Simulation summary

Within DFT-HSE06, the neutral silicon vacancy (site 1 of 2) in Ge$_{2}$Si (space group P2$_{1}$) (Si-rich case, periodic cell with 24 atoms) (remark: doubtful: it includes the strain energy of another functional's geometry) is found to have a formation energy of 2.63 eV.
BaCaAg$_{2}$TeSF$_{2}$ (space group Imm2) was studied in DFT-r2SCAN, where its electron effective mass equals 0.33 m_e.
Within SOGGA, a thin film exposing the (10$\bar{1}$0) face of Sr$_{2}$Zn$_{6}$Ga$_{3}$ (thickness ≈ 13 Å, indices referred to the ordered cell, Al substituted for the outermost Ga) is found to have a calculated band gap of 0.00 eV.
The (010) surface plane of Ag$_{2}$CdSiS$_{3}$Se (space group Cm) (d$_{slab}$ = 7.8 Å) was studied in DFT-r2SCAN, where its calculated band gap equals 1.92 eV.